Simulation summary

Formula & Space group & Method & Remark & Result & observed \\
\hline
MgZnSi & F-43m & HSE06 & - & computed band gap 0.0 eV & - \\
Na2AuP & No. 63 & HSE06 & - & mean atomic volume 22 A^3/atom & - \\
Li3PtSi & No. 160 & PBEsol & - & electrical resistivity of a square nanowire 8 nm wide at 300 K 19.2 μΩ·cm & - \\
K2In2SnO6 & No. 12 & HSE06 & - & mean atomic volume 16 A^3/atom & - \\
CaHgCd & No. 187 & r2SCAN, from the optical spectrum & - & intraband plasma frequency 5.17 eV & - \\
KB5C & No. 62 & r2SCAN+rVV10 with independent particles and HSE06's gap, where absorption reaches 1 per μm & 1.48 eV above the gap & absorption onset (α = 1 μm⁻¹) 3.35 eV & - \\
NaTlS2O6 & No. 160 & r2SCAN & - & enthalpy of formation -1.5 eV atom⁻¹ & - \\
Cs3Ge3BrCl8 & No. 38 & r2SCAN+rVV10 & - & total magnetic moment per atom 0.0 μ_B/atom & - \\
Ti3InC2 & No. 160 & phonons alone in PBEsol, at 300 K & - & electron mean free path λ (300 K) 20.4 nm & - \\
Li3Rh2 & No. 139 & r2SCAN & - & highest zone-centre vibrational wavenumber excluding the longitudinal-optical (LO) shift 532 cm-1; wavenumber of the softest optical phonon 66 cm-1; root mean square phonon frequency ω_rms 286 cm-1 & - \\
BiInSe3 & R-3m & r2SCAN+rVV10 & - & mean atomic volume 27 A^3/atom & - \\
CoGaO3 & No. 148 & r2SCAN+U & - & ρ_calc 6.45 g cm⁻³; decomposition energy ΔE_d (compound minus competing phases) 48 meV/atom & - \\
CuReO4 & P3121 & HSE06 & - & computed band gap 2.7 eV & - \\
ZrTaTc2 & Fm-3m & anisotropic Eliashberg theory in r2SCAN & - & r2SCAN superconducting critical temperature from the anisotropic Eliashberg equations 1.2 K & - \\
Li3Ca4RhN4 & No. 6 & r2SCAN & - & enthalpy of formation -0.6 eV atom⁻¹ & - \\
pyrochlore Y2Ti2O7 & - & PBE0 & - & computed E_g^dir 5.30 eV; ρ_calc 5.02 g cm⁻³ & density 5.03 g/cm³ (pyrochlore, directly measured density) \\
NaClO3 & No. 160 & HSE06 & - & computed band gap 6.5 eV & - \\
LiAu2Ga4 & No. 166 & a learned potential, Reuss's bound at 300 K, on a structure that the potential relaxed and DFT didn't & - & MLIP-predicted bulk modulus (Reuss average) at 300 K 79.3 GPa & - \\
BaB2O3F2 & No. 157 & r2SCAN & - & enthalpy of formation -3.2 eV atom⁻¹ & - \\
NaB5C & Pnma & r2SCAN+rVV10 & - & computed Kane energy at the minimum direct band gap 0.19 eV & - \\
NaBaSb & No. 189 & G0W0 from r2SCAN (with r2SCAN's spin-orbit coupling added) & - & computed smallest direct gap from G0W0 with spin-orbit coupling 1.61 eV; computed difference between the direct and fundamental band gaps (G0W0+SOC) 0.00 eV & - \\
NiGaSi & No. 216 & r2SCAN & - & total magnetic moment per atom 0.0 μ_B/atom & - \\
CaPb2I6 & No. 162 & r2SCAN+rVV10 & - & computed band gap 3.0 eV & - \\
RbKPtP2 & No. 63 & HSE06 & - & computed band gap 1.4 eV & - \\
Li3ClF2 & No. 139 & r2SCAN & - & nuclear quadrupole resonance (NQR) frequency of lithium-7 0.076 MHz; ⁷Li QCC 0.151 MHz & - \\
LaCuIn & No. 189 & r2SCAN & - & phonon-limited resistivity at 300 K along the most conductive direction (r2SCAN) 53.98 μΩ·cm & - \\
NiHfS2 & No. 186 & r2SCAN+rVV10 & - & ρ_calc 7.55 g cm⁻³; decomposition energy ΔE_d (compound minus competing phases) 21 meV/atom; energy of cohesion 5.77 eV atom⁻¹ & - \\
alpha-Si3N4 & - & HSE06 & - & total magnetic moment per atom 0.0 μ_B/atom & - \\
Al3B4N & No. 156 & r2SCAN & - & mean atomic volume 10 A^3/atom & - \\
CsCl-type RbCl & - & r2SCAN+rVV10 & - & ρ_calc 3.42 g cm⁻³; decomposition energy ΔE_d (compound minus competing phases) -357 meV/atom; energy of cohesion 3.35 eV atom⁻¹ & RbCl (NaCl structure, Fm-3m): cohesive energy 3.17 eV per atom; RbCl (NaCl type, Fm-3m): density 2.76 g/cm³ \\
LuZnGaO4 & P2/m & r2SCAN & - & ρ_calc 7.44 g cm⁻³; decomposition energy ΔE_d (compound minus competing phases) 34 meV/atom; energy of cohesion 5.44 eV atom⁻¹ & - \\
PdPtCuGa & P4/nmm & r2SCAN & - & phonon-limited resistivity at 300 K along the most conductive direction (r2SCAN) 5.95 μΩ·cm; maximum-to-minimum directional resistivity ratio from the r²SCAN functional 1.38; r2SCAN electron-phonon resistivity at 77 K in the Ziman approximation 1.41 μΩ·cm; temperature coefficient of the phonon-limited resistivity at 300 K in r2SCAN 0.349 % per K; r2SCAN Drude scattering time τ at 300 K 19.0 fs; Drude plasma frequency calculated with r2SCAN 5.95 eV & - \\